DFT results

| Formula | Symmetry | Case | Functional | Remark | Maximum zone-center phonon frequency (no LO-TO splitting) [1/cm] |
|---|---|---|---|---|---|
| In4BiSb3 | I4mm | at 1 GPa | r²SCAN | without LO-TO splitting | 157 |
| orthorhombic GaAl$_3$N$_2$Sb$_2$ | Cmm2 | - | HISS | without LO-TO splitting | 772 |
| rhombohedral Cd$_4$Zn$_3$S$_6$Se | R3m | - | Stillinger-Weber (force field) | without LO-TO splitting | 445 |
| hexagonal Ni$_3$In | P6$_3$/mmc | -1.6% [1$\bar{1}$00] uniaxial strain | r²SCAN | without LO-TO splitting | 268 |
| tetragonal CoNi$_2$ | I4/mmm | (001) biaxial strain, ε = +1% | SevenNet-0 (machine-learned potential) | without LO-TO splitting | 273 |
| TiMoS4 | R3m | - | DFT-LDA | without LO-TO splitting | 447 |
| cubic HfRuSn | F$\bar{4}$3m | - | optB88-vdW | without LO-TO splitting | 152 |
| monoclinic SrCaO$_4$ | C2 | - | PET-MAD-S 1.6 (machine-learned potential) | without LO-TO splitting | 884 |